DFT results

## CoRhW2 (space group I4/mmm)
MACE-MPA-0 (machine-learned potential) results
G_Hill: 134.8 GPa
Hill-averaged Young's modulus: 352.0 GPa
second-order elastic constant C11: 421.4 GPa
second-order elastic constant C12: 289.6 GPa
second-order elastic constant C13: 197.2 GPa
second-order elastic constant C33: 509.3 GPa

## MnFe2Co (space group R-3m)
MEAM (force field) results
G_Hill: 53.49 GPa
Hill-averaged Young's modulus: 145.7 GPa
second-order elastic constant C11: 263.2 GPa
second-order elastic constant C12: 134.2 GPa
second-order elastic constant C13: 121.9 GPa
second-order elastic constant C33: 305.0 GPa